Calculated properties

A Ga atom (bonded to 4 O; 2.23 Å from the defect) at interstitial H (charge -1; as H on metal; nearest metals Zn at 1.7 Å, Zn at 1.7 Å, Ga at 2.2 Å, In at 2.8 Å and In at 3.0 Å) in amorphous-phase InGaZnO4 was studied in r2SCAN meta-GGA (remark: not checked against measurements; a learned potential made the glass; usually not the lowest form at this charge; without the cell's charged background, about 0.2 eV higher per unit of positive charge; with the core hole its sign may differ), where its Ga 1s binding energy shift without final-state effects, relative to the Ga average in the defect-free film equals -0.48 eV and its Ga 1s binding energy shift without final-state effects, relative to the same atom in the absence of the defect equals -0.12 eV.